First-principles data

ωB97M-V//ωB97X-D3(BJ) gives the gas-phase dissociation B(OEt)⁻ (in loosely held pieces) → B + OEt⁻ (remark: not checked against measurements) a dissociation energy at 0 K of 5.53 eV.

PBE0-D3(BJ) gives gaseous SiCl3(NHMe) a magnitude of the dipole moment of 2.57 D, a HOMO energy, E_HOMO of -7.68 eV, a calculated HOMO–LUMO gap of 7.25 eV, a zero-point correction of 158.7 kJ/mol, a molar entropy under standard conditions of pressure, 298 K of 395 J/(mol K) and a strongest infrared absorption peak, harmonic wavenumber of 588 cm⁻¹.